compound	symmetry	system	functional	result	experiment
MgHgSi2As4	I-4	-	r²SCAN	enthalpy of formation -0.24 eV per atom	-
phosphorus(V) fluoride (PF5)	P63/mmc	(0001) surface	r²SCAN+rVV10	E_surf 0.15 J m-2	-
SrZr(PO4)2	P-1	-	G0W0 with spin-orbit coupling	calculated E_gap 7.46 eV	-
NiVO4	Cmcm	double counting: following, bands: r2scan, kelvin: 600	r²SCAN+DMFT at 600 K	percentage of magnetic-ion-derived states at the poorer edge of the DMFT gap E_g, reported as 0 if E_g is zero or set by a wide band 0.00 %	-
calcium manganese fluoride Ca2MnF6	P42/mnm	-	r²SCAN+U	bulk elastic modulus 79 GPa	-
Sb4S5Cl2	Pnma	-	r²SCAN+rVV10	magnetic moment per atom 0.00 μB/atom	-
Nb6NiRh intermetallic	Pm-3	-	r²SCAN	magnetic moment per atom 0.00 μB/atom	-
BaV10O17	C2/c	-	r²SCAN+U	bulk elastic modulus 176 GPa	-
RbBaI3	R-3	(0001) surface	r²SCAN	E_surf 0.08 J m-2	-
vanadium(III) oxide (V2O3)	Ia-3	-	HSE	calculated lowest direct bandgap 2.22 eV; mass per unit volume 4.83 g/cm3; formation energy ΔE_cp relative to the most competing phases -74 meV atom⁻¹	V2O3 (R-3c): density = 4.87 g/cm³ (293 K); V2O3 (monoclinic, C2/c): optical gap = 0.66 eV (low-temperature insulating phase)
titanium tungsten phosphide TiWP2	P-3m1	(10-11) surface	r²SCAN	E_surf 1.89 J m-2	-
Ca5Sb3Cl	P63/mcm	-	r²SCAN+rVV10	magnetic moment per atom 0.00 μB/atom	-
zirconium nitride Zr8N5	P-4m2	-	the RPA on formation and cohesion (on r²SCAN's orbitals)	cohesive energy E_coh from ACFDT-RPA 6.93 eV per atom	-
Hf3RuRh4 intermetallic	Pbam	-	r²SCAN	magnetic moment per atom 0.00 μB/atom	-
BaInPb intermetallic	Pnma	-	r²SCAN	magnetic moment per atom 0.00 μB/atom	-
VNiRh2	R-3m	-	r²SCAN	enthalpy of formation -0.34 eV per atom	-